{"compound": "monoclinic Au₂Li₂Si", "space_group": "C2/m, No. 12", "method": "derived from the RPA on formation and cohesion (on PBEsol's orbitals)", "formation energy per Li atom by the RPA [eV]": -0.95}